Formula, Space group, Method, Energy separation between the VBM and the split-off band [eV], Spin splitting of the valence band [meV], Conduction band spin-splitting energy [meV]
Sc4MgCaS8, R3m, r²SCAN + spin-orbit coupling, 0.072, 0.00, 0.00